First-principles data

With r2SCAN+rVV10, we obtain for a short-circuited capacitor of tetragonal P4mm BaTiO3 (001) between a SrO-terminated SrRuO3(001) bottom electrode and a SrO-terminated SrVO3(001) top electrode (17 cation planes thick, ending in TiO2, cubic perovskite SrRuO3 and cubic perovskite SrVO3 strained to fit the film, abrupt single-domain model, polarized away from the top interface, reached by spontaneous reversal from the opposite polarity) (remark: not checked against measurements) an out-of-plane strain at the film centre with respect to bulk constrained to the same in-plane lattice of -0.4 % and a mean out-of-plane polar cation–anion displacement δz in the bulk crystal of 0.14 Å.